[r2SCAN+U] Fe5CoO8 (space group #12): formation enthalpy = -1.63 eV per atom
[r2SCAN] Ga5Fe2Ge (space group #58): formation enthalpy = -0.04 eV per atom